DFT results

When a neutral Pt vacancy (site 1 of 2) in Fe2Pt3 (Fdd2) (30-atom cell) is calculated with DFT (r2SCAN), the mean outward NN displacement Δr around the defect is -0.066 Å and the maximum change in position of a host atom is 0.153 Å.
When V_La^0 in CoLaSrH6 (No. 216) (36-site supercell) is calculated with DFT (PBEsol), the mean outward NN displacement Δr around the defect is 0.111 Å and the maximum change in position of a host atom is 0.150 Å.
We ran DFT (r2SCAN) on V_La^0 (next to 4 Al and 4 Mg) in Al2La3Mg (No. 164) (48-site supercell) and found that its mean outward NN displacement Δr around the defect is -0.559 Å and its maximum change in position of a host atom is 3.288 Å.
We ran DFT (r2SCAN) on P_Cu^0 (site 2 of 2) in Cu2Y2P3 (No. 2) (28-site supercell) and found that its mean outward NN displacement Δr around the defect is 0.143 Å and its maximum change in position of a host atom is 0.378 Å.
We ran DFT (r2SCAN) on a neutral Au vacancy (next to 6 Au and 8 Mg) in Mg4Au3Ge (P4/mmm) (32-atom cell) and found that its mean outward NN displacement Δr around the defect is -0.028 Å and its maximum change in position of a host atom is 0.128 Å.
We ran r2SCAN+D3(BJ) on a neutral Te vacancy (site 3 of 4) in Hf3Zr2S6Te4 (P1) (30-atom cell) and found that its mean outward NN displacement Δr around the defect is 0.212 Å and its maximum change in position of a host atom is 0.264 Å.
When V_As^0 (next to 3 Al and 1 Ga) in Al5GaAs6 (No. 3) (24-site supercell) is calculated with DFT (r2SCAN), the mean outward NN displacement Δr around the defect is -0.157 Å and the maximum change in position of a host atom is 0.534 Å.
We ran DFT (r2SCAN) on V_Hf^0 (14-fold site) in Zn3CuHf4 (No. 123) (32-site supercell) and found that its mean outward NN displacement Δr around the defect is -0.133 Å and its maximum change in position of a host atom is 0.259 Å.
We ran DFT (r2SCAN) on V_As^0 (next to 3 Co, 1 Pd and 4 Ti) in Pd2Co2Ti3As4 (No. 6) (33-site supercell) and found that its mean outward NN displacement Δr around the defect is -0.119 Å and its maximum change in position of a host atom is 0.463 Å.
We ran DFT (r2SCAN) on V_C^0 (next to 4 Mo and 2 W) in Mo5WC3 (No. 8) (36-site supercell) and found that its mean outward NN displacement Δr around the defect is -0.059 Å and its maximum change in position of a host atom is 0.082 Å.
When V_Al^0 in Al2GaFe5 (No. 139) (32-site supercell) is calculated with DFT (PBEsol), the mean outward NN displacement Δr around the defect is -0.148 Å and the maximum change in position of a host atom is 0.150 Å.
We ran DFT (PBEsol) on Pt_La^0 in In3Pt2La3 (No. 189) (24-site supercell) and found that its mean outward NN displacement Δr around the defect is -0.248 Å and its maximum change in position of a host atom is 0.729 Å.
When a neutral In vacancy (site 2 of 3) in Sc2In3Ga3N8 (Cm) (32-atom cell) is calculated with DFT (r2SCAN), the mean outward NN displacement Δr around the defect is 0.155 Å and the maximum change in position of a host atom is 0.205 Å.
We ran DFT (r2SCAN) on V_Ir^0 in Zn8Ir4Sr (No. 12) (26-site supercell) and found that its mean outward NN displacement Δr around the defect is 0.019 Å and its maximum change in position of a host atom is 0.157 Å.
When V_Gd^0 in ZnGdCsTe3 (No. 63) (36-site supercell) is calculated with DFT (PBEsol), the mean outward NN displacement Δr around the defect is -0.022 Å and the maximum change in position of a host atom is 0.100 Å.
We ran DFT (r2SCAN) on V_Sn^0 in Rh6In3B2Sn2 (No. 189) (26-site supercell) and found that its mean outward NN displacement Δr around the defect is 0.086 Å and its maximum change in position of a host atom is 0.104 Å.
When Ca_Mg^0 in ordered CaMg0.5Zn1.5 (No. 166) (24-site supercell) is calculated with DFT (r2SCAN), the mean outward NN displacement Δr around the defect is 0.105 Å and the maximum change in position of a host atom is 0.138 Å.
We ran DFT (r2SCAN) on a neutral Sn vacancy in Na2MnSnSe4 (I-4) (32-atom cell) and found that its mean outward NN displacement Δr around the defect is -0.068 Å and its maximum change in position of a host atom is 1.551 Å.
When a neutral Cd vacancy (site 1 of 6) in Cd8S7Se (Pmm2) (32-atom cell) is calculated with DFT (r2SCAN), the mean outward NN displacement Δr around the defect is -0.115 Å and the maximum change in position of a host atom is 0.250 Å.
We ran DFT (r2SCAN) on Y_Ca^0 in SnY2CaN (No. 123) (30-site supercell) and found that its mean outward NN displacement Δr around the defect is -0.038 Å and its maximum change in position of a host atom is 0.039 Å.
We ran DFT (r2SCAN) on V_Te^0 (4-fold site) in Sc4SbTe4 (No. 12) (27-site supercell) and found that its mean outward NN displacement Δr around the defect is 0.177 Å and its maximum change in position of a host atom is 0.204 Å.
We ran DFT (r2SCAN) on V_Ir^0 (site 2 of 3) in Ir5Fe (No. 65) (48-site supercell) and found that its mean outward NN displacement Δr around the defect is -0.032 Å and its maximum change in position of a host atom is 0.060 Å.
We ran DFT (r2SCAN) on a neutral Zr-on-W antisite in ZrV4W (F-43m) (24-atom cell) and found that its mean outward NN displacement Δr around the defect is 0.047 Å and its maximum change in position of a host atom is 0.058 Å.
We ran DFT (r2SCAN) on a neutral Al-on-Co antisite in TaCoAl2 (P4/mmm) (32-atom cell) and found that its mean outward NN displacement Δr around the defect is 0.103 Å and its maximum change in position of a host atom is 0.103 Å.
We ran DFT (r2SCAN) on Ag_Al^0 in Al4AgNiCo2 (No. 65) (32-site supercell) (remark: doubtful: the result may have an error that comes from the set-up or the analysis) and found that its mean outward NN displacement Δr around the defect is 0.058 Å.
We ran DFT (r2SCAN) on Vac_F^0 (site 2 of 2) in VAgF6 (No. 132) (32-site supercell) and found that its mean outward NN displacement Δr around the defect is 0.482 Å and its maximum change in position of a host atom is 0.644 Å.
When V_Al^0 (next to 10 Mg) in Al3Mg9Ba (No. 2) (26-site supercell) is calculated with DFT (r2SCAN), the mean outward NN displacement Δr around the defect is -0.010 Å and the maximum change in position of a host atom is 0.101 Å.
We ran DFT (r2SCAN) on a neutral Nb vacancy (next to 5 Cu and 4 Nb) in Nb3Cu (P4/nmm) (32-atom cell) and found that its mean outward NN displacement Δr around the defect is -0.045 Å and its maximum change in position of a host atom is 0.072 Å.
We ran DFT (r2SCAN) on a neutral In-on-As antisite (site 1 of 3) in In8P4As3Sb (P3m1) (48-atom cell) and found that its mean outward NN displacement Δr around the defect is 0.111 Å and its maximum change in position of a host atom is 0.168 Å.
When Pt_Nb^0 in Pd4PtNb (No. 65) (36-site supercell) is calculated with DFT (r2SCAN), the mean outward NN displacement Δr around the defect is 0.032 Å and the maximum change in position of a host atom is 0.067 Å.
We ran DFT (r2SCAN) on V_W^0 (14-fold site) in MoW2Nb3 (No. 99) (24-site supercell) and found that its mean outward NN displacement Δr around the defect is -0.017 Å and its maximum change in position of a host atom is 0.038 Å.
We ran DFT (r2SCAN) on Ge_Si^0 (site 3 of 7) in ordered Sn0.25Ge0.3125Si0.4375 (No. 8) (32-site supercell) and found that its mean outward NN displacement Δr around the defect is 0.028 Å and its maximum change in position of a host atom is 0.036 Å.